According to scalar-relativistic LDA, an isolated pair of neutral Zn and Rh atoms (lowest electronic state found, spin-unrestricted) (remark: unlike r2SCAN's) has a net number of unpaired spins (0.35 Å apart) of 1 and a net number of unpaired spins (0.45 Å apart) of 1.